detailed balance with unit sticking on r2SCAN+rVV10//rev-vdW-DF2 gives cyclo[CH2CH2CH2CHCH] adsorbed on Si/Ti-terminated C54-TiSi2(131) (axes a < b < c) (remark: the same calculation in rev-vdW-DF2 missed its lab check on binding energies) a base-10 logarithm of the desorption rate constant in s⁻¹ at 200 °C of 3.9, a base-10 logarithm of the desorption rate constant in s⁻¹ at 300 °C of 6.4 and a base-10 logarithm of the desorption rate constant in s⁻¹ at 400 °C of 8.1.